{"compound": "α-cristobalite SiO2(101) surface with 4.9 single silanol groups per nm²", "system": "gain peak (mostly the O-H stretch of weakly hydrogen-bonded OH bonded to Si; the lower in wavenumber of 2 such) in the infrared difference spectrum (after less before, reacting groups only, field normal to the surface, 20 cm-1 line width) of the step O-H* + BCl3 → O-BCl2* + HCl, computational cell 1.6 nm² in area", "method": "r²SCAN+rVV10", "remark": "not checked against measurements; the product may have lower forms", "gain in integrated IR intensity per cell, taken as that of one line of matching height [km/mol]": 93}